When an O atom (bonded to 1 Ga and 2 Zn; 2.64 Å from the defect) at an O vacancy (charge +2; the missing O was bonded to 1 In, 1 Ga and 2 Zn; nearest metals Ga at 2.4 Å, In at 2.5 Å, Zn at 2.5 Å, Zn at 2.8 Å and Ga at 3.2 Å) in amorphous InGaZnO<sub>4</sub> with a low mass density of 5.53 g cm⁻³ is calculated with LAK on r2SCAN geometries (remark: such values missed their lab check; a learned potential made the glass), the electric quadrupole coupling constant C_Q of the O-17 nucleus is 4.83 MHz.